Computed values

At the DFT (r2SCAN) level, a neutral In monovacancy in InAl3AsSb3 (space group Pm) (32-atom simulation cell) shows an avg. 1NN radial relaxation around the defect (+ outward, − inward) of -0.325 angstrom and a largest host-atom relaxation distance of 0.529 angstrom.
According to DFT (r2SCAN), a neutral Sr vacancy in SrZnBiH (space group P3m1) (36-atom cell) has an avg. 1NN radial relaxation around the defect (+ outward, − inward) of 0.210 angstrom and a largest host-atom relaxation distance of 0.223 angstrom.
At the DFT (r2SCAN) level, a neutral Al monovacancy (site 2 of 3) in Ba2ZnGa3Al4 (space group P-4m2) (30-atom simulation cell) shows an avg. 1NN radial relaxation around the defect (+ outward, − inward) of 0.065 angstrom and a largest host-atom relaxation distance of 0.127 angstrom.
At the DFT (r2SCAN) level, a neutral Ti-on-Sr antisite defect in Sr4TaTi3O12 (space group Im-3m) (40-atom simulation cell) shows an avg. 1NN radial relaxation around the defect (+ outward, − inward) of -0.043 angstrom and a largest host-atom relaxation distance of 0.075 angstrom.
At the r2SCAN+D3(BJ) level, a neutral Pt vacancy (site 2 of 3) in SnPt3Se8 (space group P2/m) (24-atom cell) (remark: doubtful: the cell, or its vacuum, may be too small for this result) shows an avg. 1NN radial relaxation around the defect (+ outward, − inward) of 0.169 angstrom and a largest host-atom relaxation distance of 0.700 angstrom.
According to DFT (PBEsol), a neutral Sn-on-Zr antisite defect in SnZrCl6 (space group R-3) (32-atom simulation cell) has an avg. 1NN radial relaxation around the defect (+ outward, − inward) of -0.001 angstrom and a largest host-atom relaxation distance of 0.014 angstrom.
According to DFT (r2SCAN), a neutral Ir monovacancy in Ru3Ir2Cu2Al3 (space group P-1) (30-atom simulation cell) has an avg. 1NN radial relaxation around the defect (+ outward, − inward) of -0.130 angstrom and a largest host-atom relaxation distance of 0.214 angstrom.
According to DFT (r2SCAN), a neutral N monovacancy (site 1 of 2) in Hf8C2N3 (space group C2/m) (26-atom simulation cell) has an avg. 1NN radial relaxation around the defect (+ outward, − inward) of 0.056 angstrom and a largest host-atom relaxation distance of 0.108 angstrom.
At the DFT (r2SCAN) level, a neutral La monovacancy in LaCuCdAs2 (space group P3m1) (45-atom simulation cell) shows an avg. 1NN radial relaxation around the defect (+ outward, − inward) of -0.038 angstrom and a largest host-atom relaxation distance of 0.087 angstrom.
According to DFT (r2SCAN), a neutral Bi monovacancy (next to 8 Bi, 2 Ca and 2 La) in CaLaBi6 (space group P4/mmm) (32-atom simulation cell) has an avg. 1NN radial relaxation around the defect (+ outward, − inward) of -0.082 angstrom and a largest host-atom relaxation distance of 0.178 angstrom.
According to DFT (r2SCAN), a neutral Ga-on-Pd antisite in BaPdGa6 (space group P4/mmm) (32-atom cell) has an avg. 1NN radial relaxation around the defect (+ outward, − inward) of 0.072 angstrom and a largest host-atom relaxation distance of 0.074 angstrom.
According to DFT (r2SCAN), a neutral lattice vacancy (site 2 of 2) in iridium (space group C2/m) (27-atom simulation cell) has an avg. 1NN radial relaxation around the defect (+ outward, − inward) of -0.030 angstrom and a largest host-atom relaxation distance of 0.053 angstrom.
At the DFT (r2SCAN) level, a neutral Ga monovacancy (site 3 of 4) in Y2ScGa9 (space group P4/mmm) (48-atom simulation cell) shows an avg. 1NN radial relaxation around the defect (+ outward, − inward) of -0.037 angstrom and a largest host-atom relaxation distance of 0.159 angstrom.
At the DFT (r2SCAN) level, a neutral Ge monovacancy (4-fold site) in La2NbIr4Ge3 (space group P-4m2) (30-atom simulation cell) shows an avg. 1NN radial relaxation around the defect (+ outward, − inward) of -0.046 angstrom and a largest host-atom relaxation distance of 0.057 angstrom.
According to DFT (r2SCAN), a neutral In-on-Si antisite (site 2 of 3) in La2Pd3InSi4 (space group P-4m2) (30-atom cell) has an avg. 1NN radial relaxation around the defect (+ outward, − inward) of 0.160 angstrom and a largest host-atom relaxation distance of 0.160 angstrom.
According to r2SCAN+rVV10, a neutral Mo monovacancy (site 3 of 4) in Mo4S2SeTe5 (space group P3m1) (36-atom simulation cell) has an avg. 1NN radial relaxation around the defect (+ outward, − inward) of 0.011 angstrom and a largest host-atom relaxation distance of 0.214 angstrom.
At the DFT (r2SCAN) level, a neutral Cu monovacancy in Y2MnCuC (space group P4/mmm) (30-atom simulation cell) (remark: not the ground state) shows an avg. 1NN radial relaxation around the defect (+ outward, − inward) of 0.002 angstrom and a largest host-atom relaxation distance of 0.018 angstrom.
At the r2SCAN+D3(BJ) level, a neutral Pt monovacancy (site 4 of 5) in Pt5S4Se5Te (space group P3m1) (45-atom simulation cell) shows an avg. 1NN radial relaxation around the defect (+ outward, − inward) of 0.038 angstrom and a largest host-atom relaxation distance of 0.349 angstrom.
According to DFT (r2SCAN), a neutral Cd monovacancy (site 2 of 3) in MgCd3S3Se (space group Pm) (32-atom simulation cell) has an avg. 1NN radial relaxation around the defect (+ outward, − inward) of -0.409 angstrom and a largest host-atom relaxation distance of 0.883 angstrom.
At the DFT (r2SCAN) level, a neutral Al monovacancy in Ag3GaAl2 (space group Pmmn) (24-atom simulation cell) shows an avg. 1NN radial relaxation around the defect (+ outward, − inward) of -0.029 angstrom and a largest host-atom relaxation distance of 0.113 angstrom.
According to DFT (r2SCAN), a neutral Br vacancy in Fr2PoCl4Br2 (space group I4/mmm) (36-atom cell) has an avg. 1NN radial relaxation around the defect (+ outward, − inward) of -0.184 angstrom and a largest host-atom relaxation distance of 0.184 angstrom.
According to DFT (r2SCAN), a neutral N monovacancy in Ca9Bi3N2 (space group P-3m1) (28-atom simulation cell) has an avg. 1NN radial relaxation around the defect (+ outward, − inward) of 0.108 angstrom and a largest host-atom relaxation distance of 0.126 angstrom.
According to DFT (r2SCAN), a neutral In monovacancy (next to 1 P and 3 Sb) in In2Al4PSb5 (space group P1) (24-atom simulation cell) has an avg. 1NN radial relaxation around the defect (+ outward, − inward) of -0.259 angstrom and a largest host-atom relaxation distance of 0.517 angstrom.
According to DFT (r2SCAN), a neutral Al-on-Co antisite (next to 12 Co) in Co7Al (space group Fm-3m) (32-atom cell) has an avg. 1NN radial relaxation around the defect (+ outward, − inward) of 0.027 angstrom and a largest host-atom relaxation distance of 0.027 angstrom.